Computed values

Formula & Space group & Theory & Optical absorption per unit volume of a small spherical particle in water between 400 and 700 nm [μm²/μm³] & Optical absorption per unit volume of a small spherical particle in water between 700 and 1350 nm [μm²/μm³] \\
\hline
SrZn3Al2 & Cmcm & r²SCAN & 9.6 & 3.1 \\